{"compound": "W2MoSi6", "space_group": "C2/m", "system": "(100) facet, 17.6 Å thin film", "method": "GGA-PBE", "remark": "doubtful: it includes the strain energy of another functional's geometry", "specific surface energy [J/m2]": 2.43}
{"compound": "BiSbS3", "space_group": "Pnma", "system": "nanosheet, 2-layer slab", "method": "PBE+D3(BJ)", "calculated direct gap E_g,dir [eV]": 1.389}
{"compound": "ScAl3O6", "space_group": "R3", "method": "MACE-MPA-0 (machine-learned potential)", "compression modulus [GPa]": 204}
{"compound": "O3-NaTiO2", "method": "GGA-PBE", "density of electronic states g(E) within roughly 0.4 eV on either side of the Fermi level [states/eV per atom]": 0.501}